Calculated properties

With r2SCAN, we obtain for Cs2PdC2 [P-3m1] (remark: doubtful) an electron band mass of 0.47 m₀.